Computed values

| Crystal | Space group | System | Method | Calculated min. direct gap [eV] | observed |
|---|---|---|---|---|---|
| anatase titanium(IV) oxide | - | at a pressure of 5 GPa | r2SCAN | 2.932 | TiO2 (anatase, I41/amd) at ambient pressure: smallest direct gap = 3.5 eV |
| CuAu-ordered Ga0.5Al0.5As | - | - | mBJ | 1.974 | - |
| zinc-blende boron monoarsenide | - | -1.2% isotropic strain within the (001) plane | PBE0@PBE | 4.652 | unstrained BAs (F-43m): smallest direct gap = 4.12 eV (298 K, ellipsometry) |
| ordered Ga0.5Al0.5N | P4/mmm | - | GW (G0W0 from PBEsol) | 3.570 | - |